First-principles data

The (110) surface of FeIr3 (Pm-3m) was studied in DFT-r2SCAN, where its surface formation energy equals 2.66 J/m^2.
The (10-2) surface of Na2LiAlF6 (P21/c) was studied in r2SCAN+rVV10, where its surface formation energy equals 0.71 J/m^2.
Within DFT-r2SCAN, the (001) C1 Cr2 Si2 Th1 surface (P4/mmm) is found to have a surface formation energy of 1.89 J/m^2.
The (10-1) surface of NbSe3 (P21/m) was studied in r2SCAN+rVV10, where its surface formation energy equals 0.20 J/m^2.
Within DFT-r2SCAN, the (230) Ag4 In9 Y11 surface (Cmmm) is found to have a surface formation energy of 1.04 J/m^2.
the (202̄1) Hf1 Sc1 surface (P6̄m2) was studied in DFT-r2SCAN, where its surface formation energy equals 1.67 J/m^2.
Within DFT-r2SCAN, the (010) Gd2 O7 Si2 surface (P1̄) is found to have a surface formation energy of 0.93 J/m^2.
Within DFT-r2SCAN, the (112̄0) 6H-SiC surface is found to have a surface formation energy of 3.09 J/m^2. In the lab, SiC (phase not stated) shows a mean surface energy of 2.8 J/m² (ceramic).